Computed values

dissociative electron capture by gaseous IrF5 to give IrF4 + F⁻ by B2GP-PLYP-D3(BJ)//ωB97X-D3(BJ) (remark: not checked against measurements; includes a large, rough spin-orbit shift) => 0 K thermochemical limit for the reaction -1.43 eV
a-HfO2 slab with 6.7 surface OH per nm², HfCl4 adsorbed on a full inhibitor layer of hexanethiol (bound by HexSH + OH* → C6H13S* + H2O; 4.2 per nm²), less one molecule per cell,, slab cell with a surface area of 1.19 nm² by HSE06-D3(BJ)//r2SCAN+rVV10 (remark: not checked against measurements; includes a rearrangement of the surface; one patch of a glass that a learned potential made) => energy of molecular adsorption, with negative values meaning bound -2.19 eV
InGaZnO4 (amorphous, low density, 5.53 g/cm³), O atom (bonded to 1 In, 1 Ga and 2 Zn at 1.94 to 2.17 Å), quenched sample no. 3, free of defects by r2SCAN with semicore states (remark: such values missed their lab check; a learned potential made the glass; the sign means little, as η is near 1) => ¹⁷O QCC (C_Q) 2.29 MHz
bare TiN(100), C atom (bonded to 2 H and 2 C) of intact adsorbed Si(nPr)Cl3, coverage 0.86 per nm² by r2SCAN ΔSCF on r2SCAN+rVV10 geometries (remark: not checked against measurements; at best metastable, as a reacted form is lower; a bond of the surface opens) => initial-state part of the C 1s shift (relative to C bonded to 2 H and 2 C in gaseous Si(nPr)Cl3, after adding the adsorbate-free surface's work function) -0.41 eV
single copper adatom on Mo(110) whose surface layer is a quarter Ni by r2SCAN+rVV10 (remark: the program warned about an electronic state; the added element's arrangement is assumed) => nearest Ni neighbor distance at the minimum-energy binding site 2.33 Å, z_ad − z_top(clean) at the lowest-energy site 1.60 Å, Bader charge at the most stable site -0.25 e, absolute Hirshfeld spin moment of the adatom at its most stable site 0.00 μ_B
LaPdPb (P-62m), r2SCAN structure by r2SCAN with spin–orbit coupling => resistivity–mean free path product for transport along a, constant-λ approximation 58.9 ×10⁻¹⁶ Ω m², resistivity–mean free path product for transport along c, constant-λ approximation 24.6 ×10⁻¹⁶ Ω m², ratio λ/⟨σ⟩ of mean free path to direction-averaged conductivity (constant λ) 40.2 ×10⁻¹⁶ Ω m²
amorphous 4:2:3 indium-gallium-zinc oxide, O atom (bonded to 2 In and 2 Ga; to 2 In and 1 Ga without the defect; 3.21 Å from the defect) at an O vacancy (charge 0; the missing O was bonded to 2 In and 1 Ga; nearest metals Ga at 1.6 Å, In at 1.8 Å, In at 1.9 Å, In at 3.1 Å and Ga at 3.3 Å) by r2SCAN (remark: such values missed their lab check; a learned potential made the glass) => ¹⁷O QCC (C_Q) 1.75 MHz, η (EFG) 0.71
gas-phase reaction [LiF]2 → 2 LiF by a collision-limit estimate on ωB97M-V//PBE0-D3(BJ) (remark: not checked against measurements) => log10 of an upper bound on the high-pressure rate constant in s⁻¹ at 200 °C -10.6, log10 of an upper bound on the high-pressure rate constant in s⁻¹ at 300 °C -5.9, log10 of an upper bound on the high-pressure rate constant in s⁻¹ at 400 °C -2.5